Simulation summary

[DFT-PBE] ReMoO6 (space group P4/mmm) (remark: doubtful: the cells may differ in a second way, such as a distortion that only some of them made, so their differences needn't come from the stated change): volume = 14 Å³/atom